| Formula | Case | Method | Result |
|---|---|---|---|
| homogeneous gas-phase abstraction Ru(C4H6)(C6H5C2H5) + Br → Ru(cyclo[C(CHCH3)CHCHCHCHCH])(CH2CHCHCH2) + HBr | PhEt: ethylbenzene | ωB97X-D3(BJ) | C–H bond distance (reacting bond, first reactant) 1.10 Å; MBO of the reacting C–H bond in reactant 1 0.94; Ru partial charge in the first reactant (Hirshfeld scheme) 0.32 e; Hirshfeld (stockholder) charge on the carbon atom at the site of reaction in the first reactant -0.07 e |
| reactant complex of the gas-phase abstraction Sc(acac)3 + OH → Sc(CH3C(O)CHC(CH2)O)(acac)2 + H2O | doublet; acac: acetylacetonate | ωB97X-D3(BJ) | d(C–H) for the bond broken by the reaction 1.10 Å; C-H MBO (bond broken on reaction) 0.94; O–H distance (bond formed in the reaction) 2.82 Å; O–H Mayer BO (bond made in the reaction) 0.00 |